## KLa4Ti12Bi18 (C2/m, No. 12)
r2SCAN+rVV10 results
enthalpy of formation: -0.55 eV per atom

## Au7Hg (R-3m, No. 166)
r2SCAN results
enthalpy of formation: 0.04 eV per atom

## Sc5Ta2N8 (C2/m, No. 12)
r2SCAN results
enthalpy of formation: -1.88 eV per atom

## ReAu11Bi6Sb12Te6 (P-3)
r2SCAN results
enthalpy of formation: -0.02 eV per atom

## LuCuMo2O8 (I-4, No. 82)
r2SCAN results
enthalpy of formation: -2.29 eV per atom

## CaFeCoSi2 (I-4m2)
r2SCAN results
enthalpy of formation: -0.42 eV per atom

## Ti3VC3N (I4132)
PBEsol results
enthalpy of formation: -1.09 eV per atom

## Ga2AlP3 (Cmc21, No. 36)
r2SCAN results
enthalpy of formation: -0.59 eV per atom